DFT results

RhIn₂ (space group I4/mcm), neutral In_Rh center, 24-atom cell, Rh-rich by DFT (PBEsol) => formation energy 2.4 eV